With r²SCAN with semicore states, we obtain for an In atom (bonded to 5 O at 2.03 to 2.54 Å) in am-InGaZnO$_4$ (defect-free, melt-quenched sample 5) (remark: such values missed their lab check, which had only other elements; a learned potential made the glass) an indium-115 quadrupolar coupling C_Q of 199 MHz.